DFT results

SiF₂I + F⁻ channel of DEA to gaseous SiF₃I by ωB97M-V//ωB97X-D3(BJ) (remark: not checked against measurements) → thermochemical reaction threshold ΔE(0 K) 3.40 eV
clean W(110) surface, reaction SiMe2Cl2 → SiC2H6* + Cl* + Cl* (in which further bonds part too; SiMe2Cl2 = dichlorodimethylsilane), 1.13 nm² supercell by rev-vdW-DF2//r²SCAN+rVV10 (remark: not checked against measurements; other bonds change too) → reaction energy to the adsorbed products relative to the separated reactants (annealed surface) -3.18 eV
the reaction CH3C(CH3)O* → CH3CCH3* + O* on Al-terminated Al3Ti(110) by optB88-vdW//rev-vdW-DF2 (remark: the same calculation in rev-vdW-DF2 missed its lab check) → E_TS − E_IS, with the adsorbed reactant as initial state 0.19 eV, transition-state energy relative to the gas-phase reactant -1.13 eV
Mo((CH3)3CN) adsorbed on Mo(110) precovered with 10.7 O per nm², surface cell area 1.12 nm² by rev-vdW-DF2 (remark: this method missed its lab check on clean surfaces; the layer rearranges into a higher form than its reference, and a lower one may exist; a bond is so stretched that an adsorbate may be little more than its pieces; a ligand is bound by another atom than usual; the layer has a lower arrangement that the search missed) → ΔE_ads relative to the clean surface (positive = weaker adsorption) 1.11 eV
Si(111), with one H on each top Si atom, etch step (*Si)Si(OH)3 + HCl(g) → *SiH + SiCl(OH)3(g) (HCl breaking the last Si-Si back bond), 1.15 nm² cell by transition-state theory on rev-vdW-DF2//r²SCAN+rVV10 (remark: r2SCAN+rVV10 missed its lab check on barriers) → base-10 logarithm of the reaction rate in s⁻¹ per unoccupied site, starting from the gaseous reactant at 1 Torr and 25 °C -12.3, base-10 logarithm of the reaction rate in s⁻¹ per unoccupied site, starting from the gaseous reactant at 1 Torr and 250 °C -6.3, base-10 logarithm of the reaction rate in s⁻¹ per unoccupied site, starting from the gaseous reactant at 1 Torr and 600 °C -3.1, log10 of the forward rate constant (s⁻¹) at 25 °C, starting from the adsorbed reactant -8.3, log10 of the forward rate constant (s⁻¹) at 250 °C, starting from the adsorbed reactant 0.1, log10 of the forward rate constant (s⁻¹) at 600 °C, starting from the adsorbed reactant 4.5
the reactant complex of the gas-phase reaction HfCpCl3 + cyclo[NHSiH2NHSiH2] → Hf(cyclo[NSiH2NHSiH2])Cl3 + CpH, singlet; second reactant: a molecular model of a silazane ring of two Si; surface modeled: silicon nitride by ωB97X-D3(BJ) → r_H–C (bond formed during the reaction) 2.96 angstrom, H–C Mayer BO (bond made in the reaction) 0.00
a-Ga-Zn-O (Ga:Zn = 1:5) containing an H_i defect, N = 150 atoms, sample 4, E_F − E_CBM = 0, with respect to ½H₂ by r2SCAN meta-GGA (remark: a learned potential made the glass; the activation energy is too high, to judge by measurements) → E_f + E_m (lowest formation energy, long-range migration barrier), q = +1 0.07 eV
gaseous Nb(CH3CH(CH3)O)F4 by ωB97X-D3(BJ) → μ_tot 4.71 D
reaction Al(hfac)(CH3)2* → Al(hfac)(CH3)* + CH3* on Ru(0001), hfac: hexafluoroacetylacetonate by RPBE//rev-vdW-DF2 (remark: this method puts whole depositions too far uphill) → surface reaction energy ΔE, each adsorbate in its own cell -0.84 eV
calcium-doped Hf₀.₅Zr₀.₅O₂, antipolar orthorhombic phase (Pbca), 3.12% of cation sites doped, 1.56% of oxygen sites vacant as compensation, epitaxial constraint: polar phase (001), biaxial strain 0%, orientation of lowest energy for this phase, 1 SQS, Zr₁₆Hf₁₅CaO₆₃ by DFT-LDA (remark: not checked against measurements) → shortest pseudocubic lattice parameter 5.001 angstrom, median of the three pseudocubic lattice parameters 5.027 angstrom, longest pseudocubic lattice parameter 5.199 angstrom
monoclinic HfO₂, native Hf interstitial (Hfᵢ), charge +3, spin 1/2, about C1 symmetry, nucleus: O with 4 Hf at 2.04 to 2.22 Å, 2.04 Å from the atom with the most spin by DD-PBE0 on HSE06 geometries (remark: the sign means little, as η is near 1) → ¹⁷O quadrupolar coupling constant C_Q -1.65 MHz
underdense amorphous InGaZnO₄ of density 5.24 g/cm³, Zn atom (neighbours O at 1.93, 1.96, 2.05 and 2.18 Å; nearest metal Ga at 2.78 Å; 3.12 Å from the defect) at interstitial H (charge +1; as a hydroxyl; nearest metals In at 2.6 Å, In at 2.7 Å, Ga at 3.0 Å, Ga at 3.1 Å and Zn at 3.1 Å) by r2SCAN meta-GGA (remark: not checked against measurements; a learned potential made the glass; without the cell's charged background, about 0.2 eV higher per unit of positive charge; with the core hole its sign may differ) → Zn 1s XPS binding energy shift (initial-state approximation) referenced to the mean of all Zn sites in the defect-free film 0.48 eV, initial-state zinc 1s core-electron binding energy minus that of the same atom without the defect 0.51 eV
AlLi in Fd3̄m, Al randomly substituted for Li, concentration 12% on the lithium sublattice, 6.2 per 100 sites overall by r²SCAN on PBEsol geometries (remark: a cell changed shape, which a film might not allow) → approximate Li share of the projected DOS at the Fermi level 29 %, approximate Al share of the projected DOS at the Fermi level 71 %
ring-C6 adsorbed on Si-terminated CoSi2(111), ring-C6: a ring of bare carbon atoms by rev-vdW-DF2 → nearest surface Co distance from adsorbate C 2.01 angstrom, nearest surface Si distance from adsorbate C 1.83 angstrom, longest intra-adsorbate C-C bond length 1.44 angstrom
alpha-quartz O₂Si, F–C complex (F_O–C_Si), charge 0, spin 1/2, about C1 symmetry, nucleus: O with 1 C at 1.34 Å and 1 Si at 1.60 Å, 1.34 Å from the atom with the most spin by HSE06 hybrid DFT → principal component of A(¹⁷O) with the smallest absolute value -25.1 MHz, ¹⁷O HFC principal value A_ii (second largest in magnitude) -26.0 MHz, ¹⁷O A-tensor eigenvalue of largest magnitude -72.1 MHz, core contribution to the ¹⁷O Fermi contact term 10.8 MHz
amorphous In-Zn-O with In:Zn = 1:3, Zn atom (bonded to 4 O; 3.84 Å from the defect) at an O vacancy (charge 0; the missing O was bonded to 2 In and 2 Zn; nearest metals Zn at 1.6 Å, In at 2.0 Å, Zn at 2.2 Å, In at 2.6 Å and Zn at 2.7 Å) by HSE06 on r²SCAN geometries (remark: such values missed their lab check; a learned potential made the glass; it may ionize in a larger cell) → electric quadrupole interaction constant C_Q(⁶⁷Zn) 15.4 MHz
pristine amorphous Al₂O₃, reaction [C4H12NSi]* + MoCl5 → Cl* + [C4H12NSi]MoCl4* at a full inhibitor layer of (dimethylamino)trimethylsilane (bound by SiMe3(NMe2) → SiC4H12N* + CH3*; 0.9 per nm²), 1.11 nm² supercell by optB88-vdW//r²SCAN+rVV10 (remark: not checked against measurements; from a constrained structure, not a true saddle; one patch of a glass that a learned potential made; the true top may be higher) → E_TS relative to the separated reactants 0.13 eV, ΔE‡ (from the adsorbed state) 1.74 eV
initial complex formed between Nb(CH₃)₃Cl₂ and HCl in the gas phase before protolytic cleavage to Nb(CH₃)₂Cl₃ and CH₄, in the singlet electronic state by r²SCAN-D4//ωB97X-D3(BJ) (remark: not checked against measurements) → ΔH_298 with respect to the isolated reactants -11.6 kJ mol⁻¹
protonolysis reaction NbBr₅(g) + N₂H₄(g) → Nb(NH₂NH)Br₄(g) + HBr(g) by ωB97M-V//ωB97X-D3(BJ) (remark: this method missed its lab check on activation energies) → 298 K enthalpy of the transition structure for elementary step 1 of 2 on the singlet PES relative to infinitely separated reactants -40.9 kJ mol⁻¹
adsorbate-free β-Si₃N₄(0001) surface, band of the Si-N stretch of N bonded to Hf and two Si (mixed with the Hf-N stretch of N bonded to Hf and two Si; skeletal bend at Si bonded to four N; one mode per cell) at the reacting site after the step Hf(NEtMe)4 → Hf(NEtMe)3* + NEtMe*, cell area 1.5 nm² by DFT (PBEsol) (remark: not checked against measurements; the product may have lower forms; less sure, as it couples to atoms that were held) → infrared intensity per cell for polarization perpendicular to the surface 59 km/mol
diffusion of the Ru vacancy along the Σ9 (221)[1-10] symmetric tilt grain boundary in CsCl-type RuAl by r2SCAN meta-GGA (remark: not checked against measurements) → E_seg relative to the same defect in bulk RuAl (negative = bound) -0.76 eV
ordered Sc₀.₁₂₅Al₀.₈₇₅N in Cm, W interstitial (Wᵢ), ordered alloy by r2SCAN meta-GGA (remark: the spin is unsure; a lower state may be missing) → local magnetic moment on the W atom in charge state +5, within its PAW sphere 0.62 μB, local magnetic moment on the W atom in charge state +4, within its PAW sphere 1.39 μB, local magnetic moment on the W atom in charge state +3, within its PAW sphere 2.15 μB, local magnetic moment on the W atom in charge state +1, within its PAW sphere 0.66 μB
F-adsorbed OsAl(110) surface in the CsCl structure, 1 F atom per cell, 102 Å² surface supercell by PBEsol + Boltzmann transport (remark: the same calculation in r2SCAN missed its lab check on pure metals; the bare face reconstructs in this cell) → 1 − p, with p the Fuchs specularity parameter (0 for specular reflection) 0.772, current-direction-averaged slope of film resistivity versus inverse thickness per surface, thick-film limit 8.38 μΩ cm nm, (ρ − ρ_bulk)·d per surface of a thick film, current parallel to [001] 4.41 μΩ cm nm, (ρ − ρ_bulk)·d per surface of a thick film, current parallel to [11̄0] 12.37 μΩ cm nm, σ_diff per defect 19.7 Å², excess ρ·t over the clean surface for a normalized defect density of 1 nm⁻² 2.14 μΩ cm nm
D019 Al₃Y in P6₃/mmc, r2SCAN-relaxed structure by r²SCAN with spin–orbit coupling + Boltzmann transport with a constant mean free path (remark: the same calculation in r2SCAN missed its lab check; so anisotropic that a polycrystal's value can lie far from the mean) → apparent carrier concentration from the magnitude of the mean Hall coefficient at 295 K 3.65 ×10²² cm⁻³, Hall mobility μ_H at 295 K per nanometer of mean free path 0.950 cm2/V·s